DFT results

amorphous SiO2 with 4.1 OH per nm², tricarbonyl(1,3-cyclohexadiene)ruthenium adsorbed on a full inhibitor layer of acetic acid (bound by AcOH + OH* → C2H3O2* + H2O; 3.4 per nm²), 1.45 nm² cell by rev-vdW-DF2//r2SCAN+rVV10 (remark: not checked against measurements; one patch of a glass that a learned potential made; the slab has a lower form) -> adsorption energy for molecular (undissociated) adsorption, negative if favourable -0.63 eV